Task: estimate the harmonic transition-state theory on r2SCAN+rVV10//rev-vdW-DF2 result for the reaction Ti(N(CH3)2)3(Cp)* → Ti(N(CH3)2)3* + (Cp)* on Al-terminated Al3Ti(110) (remark: the same calculation in rev-vdW-DF2 missed its lab check on barriers; the barrier may be too low, as DFT didn't follow the whole path; DFT didn't follow the whole path).
Answer: log10 of the forward rate constant in s⁻¹ at 200 °C 0.9, log10 of the forward rate constant in s⁻¹ at 300 °C 3.1, log10 of the forward rate constant in s⁻¹ at 400 °C 4.7, 300 °C reverse rate constant per site at unit coverages, log10(k/s⁻¹) -6.0 and log10 of the fraction of gas-phase collisions with the surface that lead to reaction at 300 °C -7.4

Q: What does RPBE//rev-vdW-DF2 give for SiN(CH3)2* + H* → HN(CH3)2* + Si* on TaSi2 (10-12), Si-terminated surface (remark: the saddle is only one stage's, and another may be higher; DFT didn't follow the whole path)?
A: The barrier height from the separately adsorbed reactants is 1.13 eV.